First-principles data

We ran DFT-r2SCAN on a (110)-oriented surface of Ni1 Sb4 Sn1 Zr10 (No. 97) (spin-paired calculation) and found that its work function Φ is 3.88 eV.